Calculated properties

At the DFT-r2SCAN level, a complex of interstitial H and a vacancy on the O sublattice in indium gallium zinc oxide (InGaZnO4) in No. 10 (Ga and Zn ordered in rows, charge +1, Cs symmetry, atom: the defect's H, with 1 Ga and 2 Zn as neighbours) shows a maximum eigenvalue of the atom's 3×3 on-site Hessian block (all other atoms frozen) of 4.95 eV/Å², an on-site IFC (intermediate axis, other atoms fixed) of 3.09 eV/Å², a self-force constant along the softest principal axis with the rest of the lattice frozen of 2.49 eV/Å² and a ΔZPE (H − D, harmonic approximation) of 52 meV. At the ωB97X-D3(BJ) level, gaseous EtCp (name: ethylcyclopentadienyl radical) shows a zero-point vibrational energy (ZPVE) of 3.728 eV. According to PBE0-D3(BJ)//ωB97X-D3(BJ), the gas-phase dissociative ionization e⁻ + Ir(Me-amd)(CO) → Ir(CO)⁺ + Me-amd + 2 e⁻ (Me-amd: N,N'-dimethylacetamidinato) (remark: not checked against measurements) has a thermochemical threshold at 0 K of 12.07 eV. According to r2SCAN with HSE06 band edges + a polaron self-interaction correction, B on Ga's site in beta-Ga2O3 in C2/m (on the 4i site with 4 O neighbours at a mean 1.85 Å) (remark: the host's gap may be too narrow) has a (+1/0) charge transition level above the VBM of 1.00 eV and a donor ionization energy (+1/0) of 3.20 eV. According to rev-vdW-DF2, a single arsenic atom substituted into the molybdenum lattice 1.4 Å beneath the (100) face (remark: this method missed its lab check on pure metals) has a substitutional incorporation energy (As source: gaseous AsH3 minus 3/2 H2, Mo sink: crystalline Mo) of -0.29 eV and a segregation energy E_seg with respect to the same type of site at a depth of 4.6 Å (negative if this site is favoured) of -0.21 eV. At the optB88-vdW//rev-vdW-DF2 level, the reaction CH3C(O)O* → CH2C(O)O* + H* on Ir(111) precovered with 9.7 O per nm² (1.03 nm² cell) (remark: not checked against measurements; the layer rearranges into a higher form than its reference, and a lower one may exist; the search may have missed a lower arrangement of the layer) shows a ΔE_rxn (species adsorbed separately) of 1.39 eV. At the rev-vdW-DF2//r2SCAN+rVV10 level, the reaction MgCp2 → Mg(C5H5)* + C5H5* (dissociative adsorption) on bare Si(100), with buckled dimers (p(2×2)) (lateral cell area of 1.18 nm²) (remark: r2SCAN+rVV10 missed its lab check on barriers) shows an energy barrier measured from an intermediate of 0.66 eV, an apparent barrier referenced to separated reactants of -0.99 eV and a reverse activation energy from an intermediate of 0.66 eV. According to PBEsol ΔSCF on r2SCAN+rVV10 geometries, a surface Ru atom (bonded to 9 Ru, and to I of the adsorbate; level with the adsorbate-free surface's top heavy atom; one of 3 alike) beside reacted EtI (split into C2H5 (on Ru) and I (on Ru)) on bare Ru(0001) slab (surface concentration Γ = 0.99 nm⁻²) (remark: its lab check passed, but had no case like this; other products may be lower) has a BE(Ru 3d5/2) relative to the Fermi edge with single-line experimental calibration of 279.74 eV and a Ru 3d5/2 binding energy shift relative to the substrate peak of -0.26 eV. At the CCSD(T)//ωB97X-D3(BJ) level, the gas-phase dissociative electron attachment e⁻ + SiHMeCl → SiMeCl + H⁻ (remark: not checked against measurements) shows a thermochemical threshold at 0 K of 1.69 eV. According to HSE06 on r2SCAN+rVV10 geometries, polar orthorhombic (Pca21) ZrO2 with Ge on 6.25% of the cation sites ((001) film at +2% biaxial strain, one quasi-random Zr30Ge2O64 cell) (remark: not checked against measurements) has a calculated E_gap (counting any defect levels) of 5.50 eV. According to HSE06 on r2SCAN+rVV10 geometries, a 6-layer stack of BN in Ab Bc Ab Bc Ab Bc stacking (sites lettered from the bottom, anions in capitals) (remark: not checked against measurements) has a contribution of layer 5 from the bottom to the conduction band minimum of 13 % and a contribution of layer 6 from the bottom to the conduction band minimum of 4 %. At the HISS level, interstitial Li in monoclinic hafnium(IV) oxide in No. 14 (spin state with total moment 1 μB for defect charge 0 and 0 μB for defect charge -1) (remark: one charge is never the lowest (negative U); such values missed their lab check) shows a vertical defect-to-conduction-band transition energy, initial charge -1 of 1.35 eV. At the r2SCAN-D4//ωB97X-D3(BJ) level, the gas-phase dissociative ionization e⁻ + ZnEt(NHMe) → ZnEt⁺ + NHMe + 2 e⁻ (remark: not checked against measurements) shows a thermochemical threshold at 0 K of 10.05 eV. At the r2SCAN+rVV10 level, a Cl atom (bonded to Al; one of 2 alike) of intact adsorbed AlCl3 on a-Al2O3 with F coverage of 7.2 nm⁻² (surface concentration Γ = 0.90 nm⁻²) (remark: one small patch, and a learned potential made the glass; the surface is metastable, as it has a lower form; a bond of the surface opens) shows a r(Cl-Al) of 2.07 Å and a height h above the top non-H atom of the adsorbate-free slab of 3.3 Å. According to HSE06 on r2SCAN geometries, an In atom (neighbours O at 2.09, 2.13, 2.15, 2.18 and 2.19 Å; nearest metal In at 3.24 Å; 2.34 Å from the defect) at an O vacancy (charge +1; the missing O was bonded to 3 In; nearest metals In at 2.1 Å, In at 2.2 Å, In at 2.3 Å, Ga at 3.0 Å and Ga at 3.4 Å) in amorphous mixed oxide of indium, gallium and zinc in the atomic proportions 3:2:1 (remark: a learned potential made the glass; it may ionize in a larger cell; this form is never the stable one in HSE06) has a s-projected atomic spin population (PAW sphere) of 0.006 electrons, a p-projected spin density integrated over the atomic PAW sphere of 0.005 electrons and a local d spin magnetization in the PAW sphere of 0.003 electrons. At the DFT-r2SCAN level, cleavage along a (111) plane doped with As at Rh sites in elemental rhodium (Rh) in No. 225 (As areal density 4.0 nm⁻², i.e. 1 per 4 in-plane primitive cells, uncharged cell, interlayer spacing 2.19 Å at the cut) shows a cleavage stress σ at an opening of 0.25 Å (unrelaxed) of 24.4 GPa, a cleavage stress σ at an opening of 0.45 Å (unrelaxed) of 28.4 GPa, a cleavage stress σ at an opening of 0.65 Å (unrelaxed) of 26.6 GPa, a cleavage stress σ at an opening of 0.9 Å (unrelaxed) of 21.7 GPa, a cleavage stress σ at an opening of 1.4 Å (unrelaxed) of 12.3 GPa and a cleavage stress σ at an opening of 2.2 Å (unrelaxed) of 4.07 GPa.